Computed values

Calculations on a substitutional B impurity at the S site (B_{S}) (site 1 of 2) in Sc8P3S4O in R-3m (on 1 of 8 sublattice sites) with DFT-r2SCAN yield a substitutional energy of 2.66 eV.
Calculations on LaAu2ZnAl in F222 with optB88-vdW (remark: doubtful: it relaxed to a cell whose proportions differ from the given one's by over 8%) yield a DOS near E_F (about ±0.4 eV) of 0.622 states/eV per atom.
With DFT-HSE06, we obtain for a neutral H vacancy (site 1 of 2) in KCuH2 in C2/m (32-atom cell, from the pure elements) (remark: doubtful: it includes the strain energy of another functional's geometry) a formation energy E_f of 1.35 eV.
With DFT-PBEsol, we obtain for GdCoSi3 in Fmm2 a net magnetization of 1.37 μB/atom.
Calculations on the (11-20) face of ordered Cd0.5Hg0.5O in R-3m (3.5-Å-thick slab) with DFT-PBEsol yield a conduction band minimum below the vacuum level of 4.41 eV.
With DFT-PBEsol, we obtain for TiNb2As in I-4 a B_0 of 180 GPa.
Calculations on the (110) surface of IrGe in Pnma (4.5 Å film) with DFT-HSE06 (remark: doubtful: it includes the strain energy of another functional's geometry) yield a surface energy γ of 1.94 J m-2.
Calculations on the (11-20) face of Mn2ZnC in R-3m (7.0-Å-thick slab) with PBEsol+DMFT yield a largest persistent d-electron local moment in the paramagnet of 2.898 μ_B and a largest instantaneous d-electron local moment of 3.191 μ_B.
Calculations on Mn2CoIrNi5 in Cm with MACE-MPA-0 (machine-learned potential) yield a transverse wave speed c_T in a polycrystalline solid of 3.025 km/s and a Debye temperature Θ_D from the average sound velocity of 440.3 K.
With DFT-PBEsol, we obtain for neutral Ca on the Mg site (Ca_{Mg}) in ordered Ba0.5Ca0.5Mg0.5Zn0.5 in F-43m (32-atom supercell) a DOS near E_F (about ±0.4 eV) of 0.863 states/eV per atom.
Calculations on the (10-11) face of ZrCr6Ge6 in P6/mmm (3.8-Å-thick slab) with DFT-HSE06 yield a DOS near E_F (about ±0.2 eV) of 0.284 states/eV per atom.
With DFT (LDA), we obtain for Ge substituting for Si in CaAl2Si2 in P63/mmc (1 in 12) (remark: doubtful: it includes the strain energy of another functional's geometry) a substitutional energy of -0.27 eV.